## Y2HfNiCu2Al3 (Amm2, #38)
r2SCAN meta-GGA results
electron-phonon coupling constant λ: 0.504
electron mean free path at 300 K: 3.689 nm